DFT results

| Compound | Space group | Theory | Result |
|---|---|---|---|
| Mg3Zr2Bi3 | P6_3/mcm | r2SCAN+rVV10 | net magnetization 0.0 μ_B/atom |
| ZnAl2P2S | P3m1 | HSE06 | calculated minimum direct band gap 2.58 eV |
| Zn8Ti12N9(001) surface | P-1 | r2SCAN | surface energy 0.5 J/m² |
| Mg3Al4O9 | P-1 | HSE06 | calculated band gap Eg 6.8 eV |